{"compound": "In₃Ga₂P₂As₃", "space_group": "R3m", "method": "PET-OMat-S (machine-learned potential)", "lowest optical phonon at the zone centre (negative if imaginary) [cm⁻¹]": 33.61}